## Ba$_2$Ca$_6$Ir in Fm-3m, 193Ir Mössbauer spectrum
r²SCAN results
δ(Ir) relative to metallic Ir: 2.61 mm/s
QS(Ir): 0.00 mm/s

## Ca2MgIr2 in Immm, 193Ir Mössbauer spectrum
r²SCAN results
δ(Ir) relative to metallic Ir: 1.70 mm/s

## SrIr$_2$Al$_2$ in I4/mmm, 193Ir Mössbauer spectrum
r²SCAN results
δ(Ir) relative to metallic Ir: 1.82 mm/s

## Ba$_2$IrPdAl$_4$ in Amm2, 193Ir Mössbauer spectrum
r²SCAN results
δ(Ir) relative to metallic Ir: 1.02 mm/s

## La$_3$IrIn in Cmmm, 193Ir Mössbauer spectrum
r²SCAN results
δ(Ir) relative to metallic Ir: 2.99 mm/s

## SrIrPdGaSn in P4/nmm, 193Ir Mössbauer spectrum
r²SCAN results
δ(Ir) relative to metallic Ir: 0.60 mm/s

## Ba$_3$YIr$_2$O$_9$ in P-3m1, 193Ir Mössbauer spectrum
r²SCAN results
δ(Ir) relative to metallic Ir: -0.75 mm/s

## Al2IrNiMn4 in P-4m2, 193Ir Mössbauer spectrum
r²SCAN results
δ(Ir) relative to metallic Ir: 0.52 mm/s

## MnFeIrSi in F-43m, 193Ir Mössbauer spectrum
r²SCAN results
δ(Ir) relative to metallic Ir: 0.45 mm/s

## Mg$_5$IrAg$_4$ in P4/mmm, 193Ir Mössbauer spectrum
r²SCAN results
δ(Ir) relative to metallic Ir: -0.32 mm/s

## Ti$_6$IrSn$_2$ in P-62m, 193Ir Mössbauer spectrum
r²SCAN results
δ(Ir) relative to metallic Ir: 2.80 mm/s

## La$_2$IrSi$_3$ in P6/mmm, 193Ir Mössbauer spectrum
r²SCAN results
δ(Ir) relative to metallic Ir: 0.78 mm/s

## IrAu3Zn4 in P4/mmm, 193Ir Mössbauer spectrum
r²SCAN results
δ(Ir) relative to metallic Ir: -1.26 mm/s

## Hf$_6$IrIn$_2$ in P-62m, 193Ir Mössbauer spectrum
r²SCAN results
δ(Ir) relative to metallic Ir: 2.53 mm/s

## Ti$_2$RhIr in Cmcm, 193Ir Mössbauer spectrum
r²SCAN results
δ(Ir) relative to metallic Ir: 2.06 mm/s

## La4Ir2Cu in C2/m, 193Ir Mössbauer spectrum
r²SCAN results
δ(Ir) relative to metallic Ir: 3.15 mm/s

## Ag$_3$IrO$_4$ in P4$_1$22, 193Ir Mössbauer spectrum
r²SCAN results
δ(Ir) relative to metallic Ir: -0.27 mm/s

## Ir2AgB2 in I4/mmm, 193Ir Mössbauer spectrum
r²SCAN results
δ(Ir) relative to metallic Ir: 0.13 mm/s

## MgIr$_2$Ga$_3$ in Cmmm, 193Ir Mössbauer spectrum
r²SCAN results
δ(Ir) relative to metallic Ir: -0.39 mm/s

## La$_6$Mg$_{23}$Ir in Fm-3m, 193Ir Mössbauer spectrum
r²SCAN results
δ(Ir) relative to metallic Ir: 3.76 mm/s
QS(Ir): 0.00 mm/s

## TiMnIrAl in I-4m2, 193Ir Mössbauer spectrum
r²SCAN results
δ(Ir) relative to metallic Ir: 0.99 mm/s

## Pt5IrSe12 in C2/m, 193Ir Mössbauer spectrum
r2SCAN+rVV10 results
δ(Ir) relative to metallic Ir: -0.61 mm/s

## Sc$_4$RhIr$_2$ in R-3m, 193Ir Mössbauer spectrum
r²SCAN results
δ(Ir) relative to metallic Ir: 2.43 mm/s

## Sc6Ni5Ir in Cmmm, 193Ir Mössbauer spectrum
r²SCAN results
δ(Ir) relative to metallic Ir: 2.29 mm/s

## La$_3$RhIr in C2/m, 193Ir Mössbauer spectrum
r²SCAN results
δ(Ir) relative to metallic Ir: 3.37 mm/s

## V$_3$IrN in Cmcm, 193Ir Mössbauer spectrum
r²SCAN results
δ(Ir) relative to metallic Ir: 1.72 mm/s

## Ba$_2$IrCu in Amm2, 193Ir Mössbauer spectrum
r²SCAN results
δ(Ir) relative to metallic Ir: 1.74 mm/s

## HfRhIrSn in I-4m2, 193Ir Mössbauer spectrum
r²SCAN results
δ(Ir) relative to metallic Ir: -0.23 mm/s

## Cs$_3$IrF$_7$ in P4/mbm, 193Ir Mössbauer spectrum
r²SCAN results
δ(Ir) relative to metallic Ir: -1.60 mm/s

## SrIr$_2$Ga$_3$ in Cmcm, 193Ir Mössbauer spectrum
r²SCAN results
δ(Ir) relative to metallic Ir: -0.34 mm/s

## Ca$_{13}$Ir$_2$ in P-1, 193Ir Mössbauer spectrum
r²SCAN results
δ(Ir) relative to metallic Ir: 2.98 mm/s

## La8RuIr2Pd in P2/m, 193Ir Mössbauer spectrum
r²SCAN results
δ(Ir) relative to metallic Ir: 3.70 mm/s